First-principles data

At the B3LYP level, Pb8 S5 Se5 Sn2 (space group P-1) shows a calculated largest spacing between adjacent energy levels near the Fermi level of 0.794 eV and a calculated energy of the lowest unoccupied state relative to the highest occupied state of 0.794 eV.
At the PBE0-1/3 level, Te substituting for S (next to 1 Ba and 5 Sr) in Ba1 S4 Sr3 (space group Cmmm) (1 in 16) shows a calculated largest spacing between adjacent energy levels near the Fermi level of 4.351 eV and a calculated energy of the lowest unoccupied state relative to the highest occupied state of 4.351 eV.
At the HSE06+D3(BJ) level, S4 Se2 Sn3 (space group P3m1) shows a calculated largest spacing between adjacent energy levels near the Fermi level of 1.683 eV and a calculated energy of the lowest unoccupied state relative to the highest occupied state of 1.683 eV.
At the HSE level, Tl substituting for Rb in RbUO3 (space group Pm-3m) (1 in 7) (remark: doubtful) shows a calculated largest spacing between adjacent energy levels near the Fermi level of 3.340 eV.